{"compound": "amorphous InGaZnO4", "system": "Ga atom (bonded to 4 O; 3.76 Å from the defect) at an O vacancy (charge 0; the missing O was bonded to 2 In and 1 Ga; nearest metals In at 1.9 Å, In at 1.9 Å, Ga at 3.0 Å, In at 3.1 Å and Ga at 3.5 Å)", "method": "DFT (r2SCAN)", "remark": "such values missed their lab check; a learned potential made the glass; the sign means little, as η is near 1", "⁷¹Ga quadrupole coupling C_Q (eQV_zz/h) [MHz]": -23.6, "quadrupolar asymmetry parameter η_Q": 0.94}
{"compound": "amorphous In-Ga oxide (In:Ga = 1:5)", "system": "Ga atom (bonded to 5 O; 3.21 Å from the defect) at interstitial H (charge -1; as a hydroxyl; nearest metals Ga at 2.3 Å, Ga at 2.4 Å, In at 2.6 Å, Ga at 2.8 Å and Ga at 3.0 Å)", "method": "HSE06 on r2SCAN geometries", "remark": "such values missed their lab check; a learned potential made the glass; metals trap two of the electrons, and in HSE06 such forms are almost never as stable as charge +1; the sign means little, as η is near 1", "⁷¹Ga quadrupole coupling C_Q (eQV_zz/h) [MHz]": -14.3}
{"compound": "amorphous oxide with a metal composition of In:Ga:Zn = 2:1:1", "system": "Ga atom (neighbours O at 1.88, 1.92, 1.97 and 1.98 Å; H at 1.78 Å; nearest metal Zn at 3.04 Å; 1.78 Å from the defect) at interstitial H (charge -1; as H on metal; nearest metals Ga at 1.8 Å, In at 2.0 Å, Zn at 2.5 Å, In at 3.1 Å and Ga at 3.2 Å)", "method": "LAK on r2SCAN geometries", "remark": "such values missed their lab check; a learned potential made the glass; usually not the lowest form at this charge; the sign means little, as η is near 1", "⁷¹Ga quadrupole coupling C_Q (eQV_zz/h) [MHz]": 2.8, "quadrupolar asymmetry parameter η_Q": 0.86}
{"compound": "amorphous In-Ga oxide (In:Ga = 1:1)", "system": "Ga atom (bonded to 5 O; 3.91 Å from the defect) at an O vacancy holding one H (charge +1; as H on metal; the missing O was bonded to 3 In; nearest metals In at 2.0 Å, In at 2.2 Å, In at 2.5 Å, Ga at 3.4 Å and In at 3.4 Å)", "method": "LAK on r2SCAN geometries", "remark": "such values missed their lab check; a learned potential made the glass", "⁷¹Ga quadrupole coupling C_Q (eQV_zz/h) [MHz]": 21.5}
{"compound": "amorphous oxide with a metal composition of In:Ga:Zn = 1:3:2", "system": "Ga atom (bonded to 4 O; 3.96 Å from the defect) at an O vacancy (charge 0; the missing O was bonded to 2 Ga and 1 Zn; nearest metals Ga at 1.5 Å, Ga at 1.8 Å, Zn at 2.7 Å, Ga at 3.4 Å and Zn at 3.5 Å)", "method": "HSE06 on r2SCAN geometries", "remark": "such values missed their lab check; a learned potential made the glass", "⁷¹Ga quadrupole coupling C_Q (eQV_zz/h) [MHz]": -25.1}
{"compound": "a-In-Ga-O (cation ratio In:Ga = 1:2)", "system": "Ga atom (bonded to 6 O at 1.89 to 2.28 Å), non-defective cell, melt-quench realization 2", "method": "LAK on r2SCAN geometries", "remark": "such values missed their lab check; a learned potential made the glass; the sign means little, as η is near 1", "⁷¹Ga quadrupole coupling C_Q (eQV_zz/h) [MHz]": 13.2}
{"compound": "amorphous Ga2O3", "system": "Ga atom (bonded to 5 O; to 4 O without the defect; 3.31 Å from the defect) at interstitial H (charge -1; as H on metal; nearest metals Ga at 1.6 Å, Ga at 2.2 Å, Ga at 2.5 Å, Ga at 2.6 Å and Ga at 3.2 Å)", "method": "LAK on r2SCAN geometries", "remark": "such values missed their lab check; a learned potential made the glass; usually not the lowest form at this charge; includes a lasting rearrangement of the glass", "⁷¹Ga quadrupole coupling C_Q (eQV_zz/h) [MHz]": -14.7}